Simulation summary

Calculations on a C atom (in C16H41HfN4; bonded to 2 H, N and C; one of 8 alike) of reacted Hf(NEt2)4 (turned into C16H41HfN4 (with H from the slab, on O)) on low-cristobalite SiO2 (101) facet terminated by single silanols at 4.9/nm² (surface coverage 0.61 nm⁻²) with r2SCAN ΔSCF on r2SCAN+rVV10 geometries (remark: not checked against measurements; other products may be lower) yield a core-level C 1s binding-energy shift (relative to C bonded to 2 H, N and C in gaseous Hf(NEt2)4, a mean over 8 such atoms) of -0.28 eV, an initial-state part of the C 1s shift (relative to C bonded to 2 H, N and C in gaseous Hf(NEt2)4, a mean over 8 such atoms) of 0.27 eV and a final-state (screening) part of the C 1s shift (relative to C bonded to 2 H, N and C in gaseous Hf(NEt2)4, a mean over 8 such atoms) of -0.55 eV.